a-Ga-Zn-O (cation ratio Ga:Zn = 1:5), O atom (bonded to 2 Ga and 1 Zn; 2.91 Å from the defect) at an O vacancy (charge 0; the missing O was bonded to 1 Ga and 2 Zn; nearest metals Ga at 1.5 Å, Zn at 1.5 Å, Zn at 1.8 Å, Ga at 3.1 Å and Zn at 3.2 Å)
functional: LAK on r2SCAN geometries
remark: such values missed their lab check; a learned potential made the glass
¹⁷O NMR quadrupolar coupling parameter C_Q: 3.76 MHz

a-In-Zn-O (cation ratio In:Zn = 2:1), O atom (bonded to 3 In and 1 Zn; 3.88 Å from the defect) at an O vacancy holding two H (charge +2; as one H on metal and a hydroxyl; the missing O was bonded to 4 In; nearest metals In at 1.9 Å, In at 2.0 Å, In at 2.4 Å, In at 2.6 Å and In at 3.3 Å)
functional: HSE06 on r2SCAN geometries
remark: such values missed their lab check; a learned potential made the glass; includes a lasting rearrangement of the glass
¹⁷O NMR quadrupolar coupling parameter C_Q: 3.74 MHz

amorphous 2:1:3 indium-gallium-zinc oxide, O atom (bonded to 1 Ga and 2 Zn; 1.62 Å from the defect) at interstitial H (charge +1; as a hydroxyl; nearest metals Ga at 2.2 Å, Zn at 2.4 Å, Zn at 2.6 Å, Ga at 2.9 Å and In at 2.9 Å)
functional: HSE06 on r2SCAN geometries
remark: such values missed their lab check; a learned potential made the glass; the sign means little, as η is near 1
¹⁷O NMR quadrupolar coupling parameter C_Q: -3.36 MHz

amorphous 2:3:1 indium-gallium-zinc oxide, O atom (bonded to 3 Ga; 1.94 Å from the defect) at interstitial H (charge +1; as a hydroxyl; nearest metals Ga at 2.4 Å, Ga at 2.6 Å, In at 2.7 Å, Ga at 2.8 Å and Ga at 3.0 Å)
functional: HSE06 on r2SCAN geometries
remark: such values missed their lab check; a learned potential made the glass
¹⁷O NMR quadrupolar coupling parameter C_Q: 4.80 MHz

amorphous Ga-Zn oxide (Ga:Zn = 5:1), O atom (bonded to 3 Ga and 1 Zn; 3.90 Å from the defect) at interstitial H (charge +1; as a hydroxyl; nearest metals Ga at 2.4 Å, Ga at 2.5 Å, Ga at 2.7 Å, Ga at 3.1 Å and Ga at 3.4 Å)
functional: r²SCAN
remark: such values missed their lab check; a learned potential made the glass; includes a lasting rearrangement of the glass
¹⁷O NMR quadrupolar coupling parameter C_Q: 3.66 MHz
EFG tensor asymmetry: 0.42

amorphous In2O3, O atom (bonded to 3 In; to 4 In without the defect; 1.90 Å from the defect) at an O vacancy (charge +2; the missing O was bonded to 4 In; nearest metals In at 2.3 Å, In at 2.5 Å, In at 2.5 Å, In at 2.7 Å and In at 3.7 Å)
functional: HSE06 on r2SCAN geometries
remark: such values missed their lab check; a learned potential made the glass
¹⁷O NMR quadrupolar coupling parameter C_Q: 5.93 MHz

amorphous Ga-Zn oxide (Ga:Zn = 2:1), O atom (bonded to 2 Ga and 1 Zn; to 2 Ga and 2 Zn without the defect; 2.50 Å from the defect) at an O vacancy (charge +2; the missing O was bonded to 2 Ga and 1 Zn; nearest metals Ga at 2.0 Å, Ga at 2.3 Å, Zn at 2.5 Å, Ga at 3.1 Å and Ga at 3.4 Å)
functional: r²SCAN
remark: such values missed their lab check; a learned potential made the glass; includes a lasting rearrangement of the glass; the sign means little, as η is near 1
¹⁷O NMR quadrupolar coupling parameter C_Q: 4.33 MHz
EFG tensor asymmetry: 0.92

amorphous 5:1:6 indium-gallium-zinc oxide, O atom (bonded to 1 In, 1 Ga and 2 Zn at 1.85 to 2.14 Å), non-defective cell, melt-quench realization 7
functional: LAK on r2SCAN geometries
remark: such values missed their lab check; a learned potential made the glass; the sign means little, as η is near 1
¹⁷O NMR quadrupolar coupling parameter C_Q: -1.60 MHz

low-density amorphous InGaZnO4 (5.53 g/cm³), O atom (bonded to 2 Ga and 1 Zn; 3.20 Å from the defect) at an O vacancy with one H 2.5 Å away (charge -1; as H on metal; the missing O was bonded to 4 In; the metals nearest to the vacant site are In at 1.9 Å, In at 2.0 Å, In at 2.5 Å, In at 2.7 Å and Ga at 3.6 Å)
functional: LAK on r2SCAN geometries
remark: such values missed their lab check; a learned potential made the glass; metals trap two of the electrons, and in HSE06 such forms are almost never as stable as charge +1; includes a lasting rearrangement of the glass
¹⁷O NMR quadrupolar coupling parameter C_Q: 4.43 MHz

amorphous In-Ga-Zn oxide (In:Ga:Zn = 5:1:3), O atom (bonded to 3 Zn; to 1 In and 3 Zn without the defect; 2.00 Å from the defect) at interstitial H (charge -1; as a hydroxyl; nearest metals Zn at 2.4 Å, Zn at 2.5 Å, In at 2.7 Å, In at 3.0 Å and Zn at 3.1 Å)
functional: r²SCAN
remark: such values missed their lab check; a learned potential made the glass; it may ionize in a larger cell; metals trap two of the electrons, and in HSE06 such forms are almost never as stable as charge +1
¹⁷O NMR quadrupolar coupling parameter C_Q: 3.89 MHz
EFG tensor asymmetry: 0.79

amorphous 3:2:1 indium-gallium-zinc oxide, O atom (bonded to 3 In and 1 Zn; 2.48 Å from the defect) at an O vacancy (charge +2; the missing O was bonded to 1 In, 1 Ga and 2 Zn; nearest metals Ga at 2.3 Å, Zn at 2.3 Å, Zn at 2.5 Å, In at 2.6 Å and Zn at 3.1 Å)
functional: r²SCAN
remark: such values missed their lab check; a learned potential made the glass
¹⁷O NMR quadrupolar coupling parameter C_Q: -1.98 MHz
EFG tensor asymmetry: 0.65

amorphous 1:4:1 indium-gallium-zinc oxide, O atom (bonded to 1 In and 2 Ga; 2.85 Å from the defect) at an O vacancy holding two H (charge 0; as two H on metals; the missing O was bonded to 1 In, 1 Ga and 1 Zn; nearest metals Ga at 1.7 Å, Zn at 2.1 Å, In at 2.3 Å, Ga at 3.3 Å and Ga at 3.7 Å)
functional: LAK on r2SCAN geometries
remark: such values missed their lab check; a learned potential made the glass
¹⁷O NMR quadrupolar coupling parameter C_Q: 5.65 MHz

amorphous Ga2O3, O atom (neighbours Ga at 1.84 Å (which has 4 O), Ga at 1.85 Å (4 O), Ga at 2.11 Å (6 O); 3.77 Å from the defect) at an O vacancy (charge +2; the missing O was bonded to 3 Ga; nearest metals Ga at 1.6 Å, Ga at 2.5 Å, Ga at 2.7 Å, Ga at 3.2 Å and Ga at 3.3 Å)
functional: LAK on r2SCAN geometries
remark: such values missed their lab check; a learned potential made the glass
¹⁷O NMR quadrupolar coupling parameter C_Q: 5.20 MHz
EFG tensor asymmetry: 0.53

a-In-Ga-O (cation ratio In:Ga = 1:2), O atom (bonded to 2 In and 2 Ga; to 1 In and 2 Ga without the defect; 2.58 Å from the defect) at an O vacancy holding one H (charge +1; as H on metal; the missing O was bonded to 1 In and 3 Ga; nearest metals Ga at 1.9 Å, Ga at 1.9 Å, Ga at 2.2 Å, In at 2.3 Å and Ga at 3.4 Å)
functional: LAK on r2SCAN geometries
remark: such values missed their lab check; a learned potential made the glass
¹⁷O NMR quadrupolar coupling parameter C_Q: -1.12 MHz

a-Ga-Zn-O (cation ratio Ga:Zn = 1:2), O atom (bonded to 1 Ga and 2 Zn; 2.68 Å from the defect) at an O vacancy (charge +2; the missing O was bonded to 4 Zn; nearest metals Zn at 2.4 Å, Zn at 2.5 Å, Zn at 2.7 Å, Zn at 2.8 Å and Zn at 3.2 Å)
functional: HSE06 on r2SCAN geometries
remark: such values missed their lab check; a learned potential made the glass
¹⁷O NMR quadrupolar coupling parameter C_Q: 3.55 MHz

a-In-Zn-O (cation ratio In:Zn = 1:1), O atom (bonded to 2 In and 2 Zn; 3.25 Å from the defect) at interstitial H (charge -1; as a hydroxyl; nearest metals In at 2.5 Å, In at 2.5 Å, In at 2.7 Å, Zn at 2.8 Å and In at 2.9 Å)
functional: r²SCAN
remark: such values missed their lab check; a learned potential made the glass; it may ionize in a larger cell; metals trap two of the electrons, and in HSE06 such forms are almost never as stable as charge +1
¹⁷O NMR quadrupolar coupling parameter C_Q: 2.53 MHz
EFG tensor asymmetry: 0.14

a-In-Ga-O (cation ratio In:Ga = 3:1), O atom (bonded to 4 In at 2.15 to 2.19 Å), non-defective cell, melt-quench realization 6
functional: r2SCAN with semicore states
remark: such values missed their lab check; a learned potential made the glass
¹⁷O NMR quadrupolar coupling parameter C_Q: -2.19 MHz

amorphous In-Zn oxide (In:Zn = 5:1), O atom (bonded to 3 In at 2.09 to 2.21 Å), defect-free, quenched sample 7
functional: r2SCAN with semicore states
remark: such values missed their lab check; a learned potential made the glass
¹⁷O NMR quadrupolar coupling parameter C_Q: -2.17 MHz

a-Ga-Zn-O (cation ratio Ga:Zn = 1:1), O atom (bonded to 3 Ga at 1.86 to 1.92 Å), non-defective cell, melt-quench realization 6
functional: LAK on r2SCAN geometries
remark: such values missed their lab check; a learned potential made the glass
¹⁷O NMR quadrupolar coupling parameter C_Q: 5.21 MHz

amorphous 2:1:2 indium-gallium-zinc oxide, O atom (bonded to 2 In and 1 Ga; to 1 In, 1 Ga and 1 Zn without the defect; 2.58 Å from the defect) at an O vacancy with one H 2.2 Å away (charge -1; as H on metal; the missing O was bonded to 2 In and 1 Zn; the metals nearest to the vacant site are Zn at 1.7 Å, In at 2.0 Å, In at 2.4 Å, Zn at 2.9 Å and Ga at 3.5 Å)
functional: HSE06 on r2SCAN geometries
remark: such values missed their lab check; a learned potential made the glass; metals trap two of the electrons, and in HSE06 such forms are almost never as stable as charge +1
¹⁷O NMR quadrupolar coupling parameter C_Q: 5.39 MHz

a-In-Ga-O (cation ratio In:Ga = 1:5), O atom (bonded to 3 Ga; to 1 In and 2 Ga without the defect; 2.00 Å from the defect) at an O vacancy with one H 3.0 Å away (charge -1; as H on metal; the missing O was bonded to 3 Ga; the metals nearest to the vacant site are Ga at 1.4 Å, Ga at 1.7 Å, Ga at 2.2 Å, Ga at 3.5 Å and Ga at 3.5 Å)
functional: HSE06 on r2SCAN geometries
remark: such values missed their lab check; a learned potential made the glass; metals trap two of the electrons, and in HSE06 such forms are almost never as stable as charge +1; includes a lasting rearrangement of the glass; the sign means little, as η is near 1
¹⁷O NMR quadrupolar coupling parameter C_Q: 4.51 MHz

amorphous 3:1:1 indium-gallium-zinc oxide, O atom (bonded to 3 In; 3.56 Å from the defect) at an O vacancy holding one H (charge -1; as H on metal; the missing O was bonded to 3 In and 1 Ga; nearest metals Ga at 1.6 Å, In at 1.8 Å, In at 2.3 Å, In at 2.7 Å and In at 3.4 Å)
functional: r²SCAN
remark: such values missed their lab check; a learned potential made the glass; metals trap two of the electrons, and in HSE06 such forms are almost never as stable as charge +1
¹⁷O NMR quadrupolar coupling parameter C_Q: 4.75 MHz
EFG tensor asymmetry: 0.30

a-In-Ga-O (cation ratio In:Ga = 1:1), O atom (bonded to 2 In and 1 Ga; 2.63 Å from the defect) at an O vacancy holding two H (charge +2; as one H on metal and a hydroxyl; the missing O was bonded to 2 In and 2 Ga; nearest metals Ga at 2.0 Å, In at 2.3 Å, Ga at 2.3 Å, In at 3.0 Å and In at 3.3 Å)
functional: LAK on r2SCAN geometries
remark: such values missed their lab check; a learned potential made the glass
¹⁷O NMR quadrupolar coupling parameter C_Q: 5.59 MHz

amorphous In-Ga-Zn oxide (In:Ga:Zn = 1:1:2), O atom (bonded to 1 Ga and 2 Zn; 3.14 Å from the defect) (the lower in coupling of 2 such) at an O vacancy (charge 0; the missing O was bonded to 1 Ga and 3 Zn; nearest metals Ga at 1.4 Å, Zn at 1.7 Å, Zn at 1.7 Å, Zn at 2.3 Å and Zn at 3.3 Å)
functional: HSE06 on r2SCAN geometries
remark: such values missed their lab check; a learned potential made the glass
¹⁷O NMR quadrupolar coupling parameter C_Q: 4.79 MHz

a-In-Zn-O (cation ratio In:Zn = 1:5), O atom (bonded to 2 In and 2 Zn at 1.91 to 2.28 Å), non-defective cell, melt-quench realization 5
functional: r2SCAN with semicore states
remark: such values missed their lab check; a learned potential made the glass
¹⁷O NMR quadrupolar coupling parameter C_Q: -1.61 MHz

amorphous 3:1:2 indium-gallium-zinc oxide, O atom (bonded to 3 In and 1 Zn; 2.62 Å from the defect) at an O vacancy holding two H (charge +2; as one H on metal and a hydroxyl; the missing O was bonded to 4 In; nearest metals In at 2.1 Å, In at 2.3 Å, In at 2.3 Å, In at 2.6 Å and Ga at 3.5 Å)
functional: LAK on r2SCAN geometries
remark: such values missed their lab check; a learned potential made the glass
¹⁷O NMR quadrupolar coupling parameter C_Q: -2.97 MHz

amorphous 10:1:1 indium-gallium-zinc oxide, O atom (bonded to 3 In and 1 Ga; 3.63 Å from the defect) at interstitial H (charge -1; as a hydroxyl; nearest metals In at 2.5 Å, In at 2.6 Å, In at 2.7 Å, In at 2.7 Å and In at 3.0 Å)
functional: HSE06 on r2SCAN geometries
remark: such values missed their lab check; a learned potential made the glass; it may ionize in a larger cell; metals trap two of the electrons, and in HSE06 such forms are almost never as stable as charge +1; includes a lasting rearrangement of the glass
¹⁷O NMR quadrupolar coupling parameter C_Q: -2.71 MHz

a-In-Ga-O (cation ratio In:Ga = 2:1), O atom (bonded to 2 In and 1 Ga; 2.76 Å from the defect) at interstitial H (charge +1; as a hydroxyl; nearest metals Ga at 2.2 Å, Ga at 2.5 Å, In at 2.7 Å, In at 2.8 Å and Ga at 2.8 Å)
functional: HSE06 on r2SCAN geometries
remark: such values missed their lab check; a learned potential made the glass
¹⁷O NMR quadrupolar coupling parameter C_Q: 4.71 MHz

amorphous 1:3:2 indium-gallium-zinc oxide, O atom (bonded to 1 In, 1 Ga and 2 Zn; 3.66 Å from the defect) at an O vacancy holding one H (charge +1; as H on metal; the missing O was bonded to 1 Ga and 3 Zn; nearest metals Zn at 1.9 Å, Zn at 1.9 Å, Ga at 2.4 Å, Zn at 3.0 Å and Ga at 3.4 Å)
functional: LAK on r2SCAN geometries
remark: such values missed their lab check; a learned potential made the glass
¹⁷O NMR quadrupolar coupling parameter C_Q: 1.49 MHz

amorphous In-Ga-Zn oxide (In:Ga:Zn = 1:3:6), O atom (bonded to 2 In and 2 Zn; 2.84 Å from the defect) at interstitial H (charge -1; as H on metal; nearest metals In at 1.8 Å, Zn at 1.9 Å, Zn at 2.5 Å, Zn at 3.0 Å and Zn at 3.0 Å)
functional: LAK on r2SCAN geometries
remark: such values missed their lab check; a learned potential made the glass; usually not the lowest form at this charge
¹⁷O NMR quadrupolar coupling parameter C_Q: -2.26 MHz

a-In-Zn-O (cation ratio In:Zn = 1:3), O atom (bonded to 4 Zn; 3.13 Å from the defect) at an O vacancy with one H 4.1 Å away (charge -1; as H on metal; the missing O was bonded to 1 In and 3 Zn; the metals nearest to the vacant site are In at 1.4 Å, Zn at 1.8 Å, Zn at 2.1 Å, Zn at 2.7 Å and Zn at 3.3 Å)
functional: HSE06 on r2SCAN geometries
remark: such values missed their lab check; a learned potential made the glass; it may ionize in a larger cell; metals trap two of the electrons, and in HSE06 such forms are almost never as stable as charge +1
¹⁷O NMR quadrupolar coupling parameter C_Q: -2.25 MHz

amorphous 1:1:4 indium-gallium-zinc oxide, O atom (bonded to 1 Ga and 3 Zn; 2.45 Å from the defect) at an O vacancy holding two H (charge 0; as two H on metals; the missing O was bonded to 2 In and 2 Zn; nearest metals In at 2.0 Å, Zn at 2.1 Å, Zn at 2.2 Å, In at 2.9 Å and Ga at 3.1 Å)
functional: HSE06 on r2SCAN geometries
remark: such values missed their lab check; a learned potential made the glass; the sign means little, as η is near 1
¹⁷O NMR quadrupolar coupling parameter C_Q: 4.01 MHz